First-principles data

near-interfacial V_O defect with one F atom added, a-SiO₂ on a-InGaZnO₄, 2.2 Å from interface 1 on the amorphous InGaZnO₄ side
functional: HISS
remark: one site in one model; a lower structure may be missing; not checked against measurements
passivation reaction energy (negative if exothermic) exchanging atoms with F2 molecules (Fermi level at mid-gap of amorphous InGaZnO4): -3.43 eV
passivation reaction energy (negative if exothermic) from HF, releasing 1/2 H2 (Fermi level at mid-gap of amorphous InGaZnO4): -0.39 eV

an O vacancy with added F near the interface of SiO2 on the polar faces of 4H-SiC, 0.9 Å into the amorphous SiO2 from interface 1, the Si face, (0001), of 4H-SiC against SiO2
functional: HSE06
remark: one site in one model; not checked against measurements
passivation reaction energy (negative if exothermic) exchanging atoms with F2 molecules (Fermi level at mid-gap of 4H-SiC): -4.35 eV
passivation reaction energy (negative if exothermic) from HF, releasing 1/2 H2 (Fermi level at mid-gap of 4H-SiC): -1.45 eV

near-interfacial V_O defect with one F atom added, a-Al₂O₃ on a-InGaZnO₄, 5.1 Å from interface 2 on the amorphous Al₂O₃ side
functional: HISS
remark: one site in one model; includes a wider rearrangement of the stack; a lower structure may be missing; not checked against measurements
passivation reaction energy (negative if exothermic) exchanging atoms with F2 molecules (Fermi level at mid-gap of amorphous InGaZnO4): -2.48 eV
passivation reaction energy (negative if exothermic) from HF, releasing 1/2 H2 (Fermi level at mid-gap of amorphous InGaZnO4): 0.56 eV

an O vacancy with added F near the interface of amorphous Al2O3 on amorphous In3GaZn2O8, 1.3 Å into the amorphous Al2O3 from interface 1
functional: r2SCAN
remark: one site in one model; a nearby site is lower; a lower state of another sort isn't counted; a lower structure may be missing; not checked against measurements
passivation reaction energy (negative if exothermic) exchanging atoms with F2 molecules (Fermi level at mid-gap of amorphous In3GaZn2O8): -4.35 eV
passivation reaction energy (negative if exothermic) from HF, releasing 1/2 H2 (Fermi level at mid-gap of amorphous In3GaZn2O8): -1.53 eV